Calculated properties

Compound  System  Functional  Remark  Thermodynamically stable charge state with E_F at the valence band maximum of amorphous In₂O₃ [e]  Stable defect charge for the Fermi level at the bottom of the conduction band of amorphous In₂O₃ [e]
oxygen vacancy with incorporated sulfur near the interface between amorphous HfO₂ and the amorphous In₂O₃ beneath it  5.4 angstroms inside the HfO₂ (amorphous) from interface 1  HISS  one site in one model; shallow levels aren't counted; the defect moves or rebonds away from this site; includes a wider rearrangement of the stack; a more oxidized form may be more stable; its depth differs with its charge  6  0.00